DFT results

CHFClBr⁻(g, loosely bound complex) → CHClBr(g) + F⁻(g)
functional: ωB97M-V//ωB97X-D3(BJ)
remark: not checked against measurements
ΔE of dissociation at 0 K: 2.33 eV

gas-phase dissociation SiMeF2⁻ → SiF2 + CH3⁻
functional: ωB97M-V//ωB97X-D3(BJ)
remark: not checked against measurements
ΔE of dissociation at 0 K: 3.29 eV

reaction CuF⁺(g) → Cu(g) + F⁺(g)
functional: ωB97M-V//ωB97X-D3(BJ)
remark: not checked against measurements; the double hybrid and the other functionals disagree
ΔE of dissociation at 0 K: 11.29 eV

ZrHF⁺ formation from gaseous ZrH2F⁺ by neutral loss of H
functional: ωB97M-V//ωB97X-D3(BJ)
remark: not checked against measurements
ΔE of dissociation at 0 K: 2.61 eV

gas-phase dissociation ZnMe(StBu)⁻ → ZnMe⁻ + StBu
functional: ωB97M-V//ωB97X-D3(BJ)
remark: not checked against measurements
ΔE of dissociation at 0 K: 2.69 eV

the gas-phase dissociation Ti(NH2)2⁺ → Ti(NH2)⁺ + NH2
functional: ωB97M-V//ωB97X-D3(BJ)
remark: not checked against measurements
ΔE of dissociation at 0 K: 3.87 eV

loss of OH⁺ from gaseous WCl4(OH)⁺ to leave neutral WCl4
functional: ωB97M-V//ωB97X-D3(BJ)
remark: not checked against measurements
ΔE of dissociation at 0 K: 7.88 eV

loss of CO⁺ from gaseous Ni(CO)(PF3)⁺ to leave neutral Ni(PF3)
functional: ωB97M-V//ωB97X-D3(BJ)
remark: not checked against measurements; the double hybrid and the other functionals disagree
ΔE of dissociation at 0 K: 8.70 eV